First-principles data

Task: estimate the PBEsol result for cubic Ti-Nb-Mo-Co compound TiNbMoCo (space group F-43m).
Answer: K_0 209 GPa

Q: What does PBEsol give for Nb4Au (space group Fmmm)?
A: The K_0 is 188 GPa.